r2SCAN predicts that Se substituting for P in Mo5B2P (Fmmm) (1 in 4) has a substitution energy of 2.34 eV.